Simulation summary

| Compound | Space group | Method | Remark | ω_max(Γ) [cm⁻¹] |
|---|---|---|---|---|
| HgZn2S3 | P6_3mc | MACE-MPA-0 (machine-learned potential) | without LO-TO splitting | 311 |
| TaSbO5 | I4mm | DFT-PBE | without LO-TO splitting | 969 |